First-principles data

indium-doped HfO₂ in the polar Pca2_1 phase, In on 12.5% of cation sites with compensating V_O on 3.12% of O sites, stress-free, one quasi-random Hf28In4O62 cell
functional: r2SCAN+rVV10
mean static dielectric constant at fixed strain: 20.7
ε11^S (static, a = long axis): 18.5
κ along b (static, fixed strain): 20.8
clamped static relative permittivity along the polar axis c: 22.8

gas-phase reaction VCp2 → VCp + Cp
functional: CCSD(T)//PBE0-D3(BJ)
remark: not checked against measurements
bond dissociation enthalpy at 298 K: 508.0 kJ/mol

missing O atom with N added, near the boundary of amorphous SiO₂ on amorphous InGaZnO₄ (model 2), 5.7 Å into the amorphous SiO2 from interface 1
functional: hybrid DFT (HSE06)
remark: one site in one model; not checked against measurements
passivation reaction energy referenced to N₂ molecules, with the Fermi level at mid-gap of amorphous InGaZnO₄ (negative = exothermic): 1.04 eV
defect passivation energy using NH₃ precursor, 3/2 H₂ released, mid-gap Fermi level of amorphous InGaZnO₄ (negative = energy released): 2.15 eV

NiCp2 adsorbed on amorphous Al2O3 with 7.2 OH per nm², coverage 0.90 per nm², intact
functional: HSE06-D3//r2SCAN+rVV10
remark: not checked against measurements; one small patch, and a learned potential made the glass; the surface is metastable, as it has a lower form
adsorption energy, defined as E(adsorbate/surface) − E(surface) − E(free adsorbate): -0.94 eV